* monoclinic HfO2 [P21/c], Sr on Hf's site next to interstitial H, charge 0, spin 1/2, about C1 symmetry, nucleus: Hf with 7 O at 2.04 to 2.23 Å, 3.06 Å from the atom with the most spin: hybrid DFT (HSE06) (remark: this charge is never the stable one; the isotropic part lacks core polarization) A<sub>iso</sub>(¹⁷⁷Hf) -6.93 MHz, ¹⁷⁷Hf anisotropic hyperfine parameter b (A∥ = a + 2b) -0.31 MHz